Computed values

When the chromium titanium zirconium nitride CrTiZrN3 [I4mm] is calculated with PBEsol, the magnetization M is 0.36 μ_B/atom.

We ran mTASK on the (001) facet of Ir2Co5 intermetallic [C2/m] (5.6 Å film) and found that its magnetization M is 1.87 μ_B/atom.